According to rev-vdW-DF2//r²SCAN+rVV10, the ligand transfer F* + SiCl4 → Cl* + SiFCl3, which hands Cl to a top Hf atom (originally bonded to 6 F) on HfF4(100) (1.52 nm² cell) (remark: not checked against measurements) has an adsorption energy before reaction (negative if bound) of -0.38 eV, a reaction energy (from the separated reactants to the separated products) of -0.23 eV, a reaction energy (from the separated reactants to the adsorbed products, before desorption) of -0.37 eV and a desorption energy of the gaseous product of 0.14 eV.
According to RPBE//r²SCAN+rVV10, the ligand transfer F* + SiHCl(CH3)2 → Cl* + SiHF(CH3)2, which hands Cl to the added Zr atom (originally bonded to 6 F) on β-ZrF₄(100) slab with one ZrF₄ unit added (1.54 nm² cell) (remark: not checked against measurements) has an adsorption energy before reaction (negative if bound) of 0.06 eV, a reaction energy (from the separated reactants to the separated products) of 0.04 eV, a reaction energy (from the separated reactants to the adsorbed products, before desorption) of -0.07 eV and a desorption energy of the gaseous product of 0.11 eV.
At the ωB97M-V//r²SCAN+rVV10 level, the reaction O-H* + Zr(NMe2)4 → O-Zr(NMe2)3* + HNMe2 (first ligand exchange) on hydroxylated alpha-Al₂O₃ (0001) surface with 15.3 bridging OH groups per square nanometre (1.37 nm² cell) (remark: not checked against measurements) shows an adsorption energy before reaction (negative if bound) of -1.40 eV, a reaction energy (from the separated reactants to the separated products) of -2.27 eV and a reaction energy (from the separated reactants to the adsorbed products, before desorption) of -2.21 eV.
According to ωB97M-V//r²SCAN+rVV10, the reaction NH2* + H2S → SH* + NH3 (surface group's replacement) on GaN(10-10), with one NH2 on each top Ga and one H on each top N (0.99 nm² cell) (remark: not checked against measurements) has an adsorption energy before reaction (negative if bound) of -0.34 eV, a reaction energy (from the separated reactants to the separated products) of -0.41 eV, a reaction energy (from the separated reactants to the separated products, at the best site found) of -0.62 eV, a reaction energy (from the separated reactants to the adsorbed products, before desorption) of -0.85 eV and a desorption energy of the gaseous product of 0.44 eV.
At the ωB97M-V//r²SCAN+rVV10 level, the reaction C2H4(g) → C2H4* (addition to dangling bonds; one C atom bonds to the bare site) at a bare C atom on otherwise H-terminated diamond (111) surface (a neighbouring C bears H, 0.88 nm² cell) (remark: not checked against measurements) shows an adsorption energy before reaction (negative if bound) of -0.23 eV and a reaction energy (from the separated reactants to the product) of -0.67 eV.
At the r²SCAN+rVV10 level, the etch step (*Si)Si(OH)3 + H2O(g) → *SiH + Si(OH)4(g) (H2O breaking the last Si-Si back bond; once the site has reacted with 2 H2O) on H-covered Si(111) with one adatom bound to each topmost Si (1.15 nm² cell) (remark: not checked against measurements) shows an adsorption energy before reaction (negative if bound) of -0.52 eV.
According to RPBE//r²SCAN+rVV10, the reaction Hf(NEtMe)4 → Hf(NEtMe)3* + NEtMe* (dissociative adsorption) on bare m-HfO₂(1̄11) (1.31 nm² cell) (remark: not checked against measurements; a more strongly bound state lies off this path) has an adsorption energy before reaction (negative if bound) of 0.69 eV.
According to HSE06-D3(BJ)//r²SCAN+rVV10, the reaction SiH3CH3(g) → SiH2CH3* + H* (dissociative adsorption) at the two atoms of one dimer (bare Si and bare Si) on otherwise bare Ge(001)-2×1 surface with a full top layer of Si atoms (2.56 nm² cell) (remark: not checked against measurements) has an adsorption energy before reaction (negative if bound) of -0.71 eV and a reaction energy (from the separated reactants to the product) of -2.41 eV.